{"formula": "HfTiAuCu (110) surface", "sg": "P4mm, No. 99", "case": "t_film = 6.9 Å", "xc": "HSE06 hybrid DFT", "calculated band gap [eV]": 0.00}
{"formula": "La5NS4", "sg": "I4/mmm, No. 139", "xc": "MS1", "density of states within about 0.2 eV of the Fermi level [states/eV per atom]": 0.431}
{"formula": "Ca2PtO4", "sg": "Pbam", "xc": "GAM", "calculated widest gap near the Fermi level [eV]": 1.168, "calculated gap between filled and empty levels [eV]": 1.168}
{"formula": "Sc3Si2", "sg": "P4/mbm, No. 127", "case": "Ni(Si), substituted fraction x = 1/12", "xc": "GGA-PBEsol", "density of states within about 0.4 eV of the Fermi level [states/eV per atom]": 0.903}
{"formula": "MnTe2S6", "sg": "C2/m", "case": "neutral F interstitial, 27-atom cell, from the pure elements", "xc": "DFT-LDA", "remark": "doubtful: it includes the strain energy of another functional's geometry", "formation energy [eV]": -1.62}
{"formula": "Sc2V3O8", "sg": "C2/m", "case": "(100) surface, 9.9 Å film", "xc": "HSE06 hybrid DFT", "net magnetic moment [μB/atom]": 0.38}
{"formula": "stannite copper zinc germanium selenide", "case": "Si(Se), substituted fraction x = 1/16", "xc": "r2SCAN meta-GGA", "calculated gap between filled and empty levels [eV]": 0.000}
{"formula": "CsCl-type YAg", "case": "neutral V(Y), Ag-rich limit, 32-atom supercell", "xc": "GGA-PBEsol", "formation energy [eV]": 1.52}
{"formula": "Au2Cu8Si (100) surface", "sg": "C2/m, No. 12", "case": "t_film = 12.7 Å", "xc": "r2SCAN meta-GGA", "surface energy [J/m2]": 1.45}
{"formula": "TiNiAg (110) surface", "sg": "I4mm, No. 107", "case": "t_film = 8.9 Å", "xc": "r2SCAN meta-GGA", "work function [eV]": 4.47}
{"formula": "In2F3 (010) surface", "sg": "C2/m, No. 12", "case": "t_film = 4.3 Å", "xc": "PET-MAD-S 1.6 (machine-learned potential)", "surface energy [J/m2]": 0.33}
{"formula": "TiCu3", "sg": "P63/mmc", "case": "Zn substituting for Cu, 1 in 18", "xc": "r2SCAN meta-GGA", "substitution energy [eV]": -0.33}
{"formula": "Ca2AgN", "sg": "Cmcm, No. 63", "xc": "PET-MAD-S 1.6 (machine-learned potential)", "bulk modulus [GPa]": 53}
{"formula": "Ca6SeTe2S3", "sg": "C2", "xc": "HSE06 hybrid DFT", "formation energy [eV/atom]": -2.08}
{"formula": "KScS2 (11-20) surface", "sg": "R-3m, No. 166", "case": "t_film = 7.6 Å", "xc": "GGA-PBEsol", "surface energy [J/m2]": 0.59}
{"formula": "MgPdO3", "sg": "R-3, No. 148", "xc": "r2SCAN meta-GGA", "density [g/cm³]": 5.649, "mean distance to the nearest neighbour [Å]": 1.997, "lattice constant a [Å]": 5.135, "lattice constant c [Å]": 13.80, "mean distance from Pd to its 6 nearest neighbours [Å]": 2.010}
{"formula": "MnCo3PtNi3", "sg": "Pmm2", "case": "Ga substituting for Pt, 1 in 4", "xc": "GGA-PBEsol", "substitution energy [eV]": -0.76}
{"formula": "AlInO2", "sg": "I4mm, No. 107", "xc": "rSCAN", "energy of mixing from InO and AlO in the I4/mmm structure [meV/atom]": -36.37}
{"formula": "Ba2MgP2", "sg": "Cmc21, No. 36", "case": "neutral V(Ba) (9-fold site), 30-atom supercell, elemental reference states", "xc": "r2SCAN meta-GGA", "formation energy [eV]": 5.06}
{"formula": "Cs2CuAuI6", "sg": "I4/mmm, No. 139", "xc": "DD-r2SCANH", "calculated widest gap near the Fermi level [eV]": 1.661, "calculated gap between filled and empty levels [eV]": 1.313}
{"formula": "A15 triniobium aluminide", "sg": "Pm-3n, No. 223", "case": "Sb(Al), substituted fraction x = 1/8", "xc": "r2SCAN meta-GGA", "density of states within about 0.4 eV of the Fermi level [states/eV per atom]": 1.158}
{"formula": "Ga6NP5", "sg": "P3m1, No. 156", "xc": "r2SCAN meta-GGA", "lattice constant a [Å]": 3.759, "lattice constant c [Å]": 18.38}
{"formula": "TiNbGaC", "sg": "P-3m1", "xc": "GGA-PBEsol", "density of states within about 0.4 eV of the Fermi level [states/eV per atom]": 0.339}
{"formula": "CeRh2Ge2", "sg": "I4/mmm, No. 139", "xc": "r2SCAN meta-GGA", "density of states within about 0.2 eV of the Fermi level [states/eV per atom]": 0.799}
{"formula": "TiCu2Ge", "sg": "P4/mmm, No. 123", "case": "neutral O(i), supercell size: 32 atoms", "xc": "vdW-DF3-opt1", "density of states within about 0.4 eV of the Fermi level [states/eV per atom]": 0.472}
{"formula": "Y2CoAg", "sg": "P4/mmm, No. 123", "case": "Al(Co), substituted fraction x = 1/8", "xc": "GGA-PBEsol", "substitution energy [eV]": -0.49}
{"formula": "YCuAs2 (100) surface", "sg": "I4/mmm, No. 139", "case": "t_film = 3.9 Å", "xc": "GGA-PBEsol", "surface energy [J/m2]": 1.15}
{"formula": "TaTiCoRu5", "sg": "Pm, No. 6", "xc": "HSE06 hybrid DFT", "density of states within about 0.4 eV of the Fermi level [states/eV per atom]": 0.761}
{"formula": "W2MoReS8", "sg": "Imm2, No. 44", "case": "Ta(W), substituted fraction x = 1/4", "xc": "MACE-MPA-0 (machine-learned potential)", "remark": "doubtful: it includes the strain energy of another functional's geometry", "substitution energy [eV]": -0.07}
{"formula": "FrScSe2", "sg": "P63/mmc", "case": "(11-20) surface, 4.0 Å film", "xc": "r2SCAN+D3(BJ)+SOC", "remark": "doubtful: it includes the strain energy of another functional's geometry", "surface energy [J/m2]": 0.31}
{"formula": "ZrPt4Pd (010) surface", "sg": "Cmcm, No. 63", "case": "t_film = 5.9 Å", "xc": "HSE06 hybrid DFT", "work function [eV]": 4.64}
{"formula": "Zr5Ga3 (101) surface", "sg": "I4/mcm, No. 140", "case": "t_film = 11.9 Å", "xc": "PET-OMAD-S (machine-learned potential)", "surface energy [J/m2]": 1.69}